Computed values

- Ba2MoO4 in I4/mmm: r2SCAN+rVV10 modulus of rigidity 61 GPa, modulus of elasticity in tension 157 GPa
- GeSb2Se4 in R-3m: an optimally tuned hybrid (PBE-based) optimally tuned αSR 19.4 %, spread of the WF selected for tuning 5.35 Å²
- Cs2Bi4Se7 in P2_1/m: HSE calculated band gap 1.25 eV
- SrTiSi2O7 in Cmcm: DD-r2SCANH with spin-orbit coupling calculated band gap 7.67 eV
- Tb2CuGe3 in Fmmm: r²SCAN (remark: 4f moments left out) magnetization M 0.00 μB per atom
- BaBi2O4 in C2/m: DD-r2SCANH with spin-orbit coupling DD-r2SCANH minimum direct gap minus fundamental gap 0.11 eV
- MnCo7 in P-6m2: r²SCAN largest local moment 3.32 μ_B, magnetic polarization J 2.07 T, abs((N_↑ − N_↓)/(N_↑ + N_↓)) at EF 68 %, energy gain of the FM state over the most stable alternative spin configuration 28 meV per magnetic atom
- MgIn2Se4 in R-3m, element: Se: r2SCAN, initial state alone average Se 3d5/2 binding energy in the initial-state approximation 52.63 eV, site-to-site spread (max − min) of Se 3d5/2 binding energies in the initial-state approximation 1.14 eV